Computed values

step HI* + Cl* → HCl* + I* on Ir(111) with a preadsorbed Cl coverage of 7.8 nm⁻², 1.03 nm² surface supercell by optB88-vdW//rev-vdW-DF2 (remark: not checked against measurements; the layer rearranges into a higher form than its reference, and a lower one may exist; the search may have missed a lower arrangement of the layer) -> reaction energy (each species adsorbed separately) -0.74 eV
gaseous RuHCl2I(CO)2 by PW6B95-D3(BJ)//ωB97X-D3(BJ) -> energy of the triplet relative to the singlet 27.7 kJ/mol
amorphous In-Zn-O with In:Zn = 2:1, In atom (bonded to 6 O; 3.64 Å from the defect) at interstitial H (charge -1; as H on metal; nearest metals Zn at 1.7 Å, In at 2.0 Å, Zn at 2.5 Å, In at 3.1 Å and In at 3.3 Å) by HSE06 on r2SCAN geometries (remark: such values missed their lab check, which had only other elements; a learned potential made the glass; usually not the lowest form at this charge; includes a lasting rearrangement of the glass) -> quadrupole coupling C_Q of ¹¹⁵In -272 MHz
amorphous In-Ga-Zn oxide (In:Ga:Zn = 2:1:1), O atom (neighbours Ga at 1.83 Å (which has 4 O), Ga at 1.91 Å (5 O), In at 2.07 Å (6 O)), defect-free, quenched sample 6, 1 eV broadening, energy scale calibrated to ZnO's measured peak by LAK with a full core hole on r2SCAN geometries (remark: such values missed their lab check; a learned potential made the glass) -> onset of the O K-edge absorption (where the cross-section reaches 0.25 Mb) 532.42 eV, centroid of the O K-edge absorption (over 528 to 548 eV) 538.80 eV, peak energy of the O K-edge absorption (1st of 2 peaks) 534.6 eV, peak energy of the O K-edge absorption (2nd of 2 peaks) 540.1 eV
substoichiometric polar Pca2_1 ZrO2 with uncompensated oxygen vacancies occupying 3.12% of the O sublattice, (001) film at +2% biaxial strain, Zr32O62 cell, lowest unconstrained path found for polarization reversal in 32 formula units by DFT-PBEsol (remark: not checked against measurements; the path passes a structure below both polar states; a path that begins at a vacancy wasn't tried) -> switching barrier 17.1 meV per formula unit
adsorbed SiH4 on tetragonal WSi2(112) (Si termination, Si precoverage 14.5 nm⁻²), 1.24 nm² surface supercell by rev-vdW-DF2 (remark: this method missed its lab check on clean surfaces; the surface itself rearranges; the layer rearranges into a lower form than its reference; an adsorbed state may be short-lived; the search may have missed a lower arrangement of the layer) -> adsorption energy (negative if bound) -0.45 eV, change in adsorption energy from the clean surface (positive if weaker) -0.22 eV
zero-bias junction of w-Al0.67Sc0.33N(0001) with Ti-terminated TiN(111) on both sides, 8 cation planes thick, ordered alloy with zigzag chains of the rarer cation, rock-salt TiN strained to fit the film, abrupt single-domain model, polarized from bottom to top, with one added H atom in the layer of cation plane 3 from the bottom, one per 55 Å², neutral cell by PBEsol on r2SCAN+rVV10 geometries (remark: not checked against measurements; the electrode is strained by up to 5.6%) -> formation energy of the added H (relative to H2 at 0 K, uncorrected) 1.41 eV
gaseous Ni(CO)3(NCMe), name: (acetonitrile)tricarbonylnickel by binary-encounter-Bethe (BEB) theory on G0W0 levels//ωB97X-D3(BJ) (remark: not checked against measurements) -> electron-impact ionization rate coefficient (Maxwellian electrons, kT = 2 eV) 8.2e-16 m³/s, electron-impact ionization rate coefficient (Maxwellian electrons, kT = 3 eV) 4.5e-15 m³/s, electron-impact ionization rate coefficient (Maxwellian electrons, kT = 5 eV) 2.4e-14 m³/s, electron-impact ionization rate coefficient (Maxwellian electrons, kT = 10 eV) 1.2e-13 m³/s
H-passivated GaN(0001), except at the reaction site, reaction H2O(g) + C2H5* → OH* + C2H6(g) (exchange with a surface group; the molecule's H atom bonds to the surface group's C atom, and the rest of the molecule stays on the surface) at a surface Ga atom, 75% H coverage of the top-layer atoms, H bonded to a neighbouring Ga, lateral cell area 1.05 nm² by transition-state theory on r2SCAN+rVV10 (remark: not checked against measurements) -> log10 of the rate of crossing the barrier in s⁻¹ (from the gas at 1 Torr, per free site, 700 °C) 4.7, log10 of the rate of crossing the barrier in s⁻¹ (from the gas at 1 Torr, per free site, 900 °C) 4.4, log10 of the rate of crossing the barrier in s⁻¹ (from the gas at 1 Torr, per free site, 1100 °C) 4.2, log10 of the rate constant of crossing the barrier in s⁻¹ (from the adsorbed state, 700 °C) 8.2, log10 of the rate constant of crossing the barrier in s⁻¹ (from the adsorbed state, 900 °C) 9.0, log10 of the rate constant of crossing the barrier in s⁻¹ (from the adsorbed state, 1100 °C) 9.5
fluorinated m-ZrO2(-111) with 18.0 F/nm², reaction Zr(CH3COO)3* + F* → Zr vacancy + ZrF(CH3COO)3(g) at a top Zr atom (originally bonded to 6 F; already out on the surface, 6.4 Å from its lattice site), surface: rebuilt, cell area: 1.33 nm² by rev-vdW-DF2//r2SCAN+rVV10 (remark: not checked against measurements; includes a rearrangement of the surface; the surface has many rebuilt forms, and lower ones may exist; the surface is metastable, as it has a lower form) -> desorption energy of the etch product 3.55 eV
NNb2 in P-31m, interstitial F (F_{i}) diffusion, [001] direction, where diffusivity is lowest by RPBE + harmonic transition-state theory on rescaled r2SCAN geometries and vibrations (remark: not checked against measurements; the barrier for three-dimensional diffusion is at rougher settings; one hop wasn't confirmed by a DFT saddle, so a barrier may be higher) -> log10 of the diffusivity in m²/s (100 °C) -23.0, log10 of the diffusivity in m²/s (400 °C) -15.7, log10 of the diffusivity in m²/s (800 °C) -12.3, activation energy of diffusion (Arrhenius slope at 400 °C) 1.21 eV, log10 of the diffusion prefactor D0 in m²/s (400 °C) -6.6
Al substituting for Si at the coincidence interface of tetragonal MoSi2(110) with O-terminated α-quartz SiO2(0001), substituting on the most open Si site, one solute atom per 1.59 nm², matched at 9:7 surface cells, rotated by 19°, SiO2 strained by 4.4% and 4% by DFT-r2SCAN (remark: not checked against measurements; an idealized interface, with no sites tried inside the SiO2; the partner has distorted) -> segregation energy from a substitutional site in bulk MoSi2 (negative if bound) 0.14 eV
β-N4Si3 in P63/m, Ca on the Si site (Ca_{Si}), q = -2 by r2SCAN + T-matrix (remark: not checked against measurements; the defect's scattering is probably a little low; a charged defect's resonance can depend on the cell's size; this method makes the pure crystal's conductivity far too high) -> lowest resonant phonon-scattering frequency (sharp or broad, from the scattering phase shifts) 3.1 THz
aqueous [Co(C2H3O2)3(H2O)3]⁻, octahedral, quartet, ligand bound by 3 carboxyl O; ligand, in any protonation state: acetate by B3LYP-D4/C-PCM with no outer waters -> shortest bond length from Co to the ligand's carboxyl O 2.099 Å, longest bond length from Co to the ligand's carboxyl O 2.105 Å, shortest bond length from Co to water 2.154 Å, longest bond length from Co to water 2.159 Å
initially bare amorphous InGaZnO4, then modified (added HF: 7.7 per nm²), recoil ejection of H2O from the surface, kick along the outward normal to the group H2O as a whole, which has 1 O-Zn bond to the surface and whose O lies 0.65 Å below the highest atom, 1.16 nm² cell at 0 K, one trajectory after a recoil of 1.765 eV by r2SCAN molecular dynamics (remark: may be off, as the trajectory didn't conserve energy well; a learned potential made the glass) -> force pulling the H2O back (at 13.3 fs) 1.05 eV/Å, force pulling the H2O back (at 26.8 fs) 0.64 eV/Å, force pulling the H2O back (at 44.8 fs) 0.34 eV/Å, force pulling the H2O back (at 64.3 fs) 0.21 eV/Å, force pulling the H2O back (at 85.3 fs) 0.13 eV/Å, force pulling the H2O back (at 109.3 fs) 0.10 eV/Å
polar orthorhombic HfO2 in Pca21, La on the Hf site (La_{Hf}), charge 0, spin 1/2, about C1 symmetry, nucleus: La with 8 O at 2.29 to 2.97 Å, part of the defect, 2.32 Å from the atom with the most spin by r2SCAN on HSE06 geometries (remark: a lower, rearranged state exists; the electron may be partly the host's own; the isotropic part lacks core polarization) -> isotropic ¹³⁹La hyperfine coupling a 129 MHz, axial ¹³⁹La hyperfine coupling b (A∥ = a + 2b) 53.6 MHz
H interstitial in amorphous In-W-Zn-O (In:W:Zn = 3:1:2), charge +1, hydroxyl O bonded to In at 2.12, 2.31 and 2.43 Å, next O at 2.36 Å from H by DFT-r2SCAN (remark: a learned potential made the glass; this method's wavenumbers just missed their lab check) -> harmonic O-H stretch wavenumber 3620 cm-1, O-H bond length 0.972 Å, Bader charge of H 0.58 e
amorphous multicomponent oxide with In, Ga and Zn cations in a mole ratio of 3:1:1, Zn atom (bonded to 4 O; 3.67 Å from the defect) at interstitial H (charge -1; as a hydroxyl; nearest metals In at 2.7 Å, In at 2.7 Å, In at 2.7 Å, In at 2.8 Å and Ga at 3.1 Å) by HSE06 on r2SCAN geometries (remark: such values missed their lab check; a learned potential made the glass; metals trap two of the electrons, and in HSE06 such forms are almost never as stable as charge +1; includes a lasting rearrangement of the glass) -> quadrupole coupling C_Q of ⁶⁷Zn 12.5 MHz
wurtzite AlN in P63mc, Mg–H complex (Mg_{Al}–H_{i}), charge +1, spin 1/2, about Cs symmetry, nucleus: Al with 4 N at 1.89 Å, 2.9 Å from the atom with the most spin by PBEsol on HSE06 geometries (remark: rough, as it's sensitive to the k-mesh; the isotropic part lacks core polarization) -> isotropic ²⁷Al hyperfine coupling a 2.32 MHz, axial ²⁷Al hyperfine coupling b (A∥ = a + 2b) 0.28 MHz
protonolysis reaction Ta(CH3O)(CH3)2Cl2(g) + CH3OH(g) → Ta(CH3O)2(CH3)Cl2(g) + CH4(g) by PBE0-D3(BJ)//ωB97X-D3(BJ) (remark: the same calculation in ωB97M-V missed its lab check on transition metals' reaction enthalpies) -> reaction enthalpy at 298 K -163.9 kJ/mol
body-centered cubic Nb, Rh at a substitutional site (Rh_{Nb}) by DFT-r2SCAN (remark: the same calculation in PBEsol missed its lab check) -> relaxation volume -5.6 Å³, slope of the formation energy with tensile biaxial strain in the (110) plane 29 meV/%, slope of the formation energy with tensile strain under uniaxial stress along [100] 19 meV/%
zinc-blende AsGa in F-43m, interstitial vanadium atom, ground-state configuration along the migration path by DFT-HSE06 (remark: the same calculation in r2SCAN missed its lab check) -> isotropic principal value of the elastic dipole (positive if it expands the crystal) (charge +2, Fermi level at the valence band top) 5.9 eV
reaction Mo((CH3)3CN)2(N(CH3)2)2* → Mo((CH3)3CN)2(N(CH3)2)* + N(CH3)2* on Mo/Si-terminated tetragonal MoSi2(110) by harmonic transition-state theory on r2SCAN+rVV10//rev-vdW-DF2 (remark: the same calculation in rev-vdW-DF2 missed its lab check on barriers; only an estimate, as no saddle converged) -> log10 of the forward rate constant in s⁻¹ (200 °C) 8.5, log10 of the forward rate constant in s⁻¹ (300 °C) 9.5, log10 of the forward rate constant in s⁻¹ (400 °C) 10.1, log10 of the backward rate constant in s⁻¹ (300 °C, per site at unit coverages) -2.0, log10 of the reaction probability per collision from the gas (300 °C) 0.0
Al2O3(0001) (α phase, clean surface), ordered monolayer of the carboxylic acid C8H8O2 (R-COOH → RCOO* + H*, R = benzyl, H* on a surface anion), grafting density 5.11 molecules/nm², 2 per simulation cell by r2SCAN+rVV10 on rev-vdW-DF2 geometries (remark: not checked against measurements; includes a rearrangement of the surface) -> reaction energy per molecule (from the uncoated surface and the gas, negative if favourable) -2.79 eV